1. ordered Cd0.5Hg0.5Se [R3m]: SevenNet-l3i5 (machine-learned potential) volume 30.4 Å³/atom